Simulation summary

rev-vdW-DF2 predicts that the reaction of adsorbed Al(CH3)2 with adsorbed MoO2Cl2 to form adsorbed Al(CH3)2Cl and MoO2Cl on Mo(321) (remark: the barrier may be too low, as DFT didn't follow the whole path; a much lower path may exist) has a transition-state Mo–Cl bond length for the bond being broken of 3.75 Å, a d(Al–Cl) at the transition state for the incipient bond of 2.77 Å, an abs(ν_imag) at the TS, rigid slab of 53 cm-1, a net charge on the adsorbate at the saddle point (Bader partitioning) of -1.67 e and an E_ZPE(TS) − E_ZPE(IS) of -0.01 eV.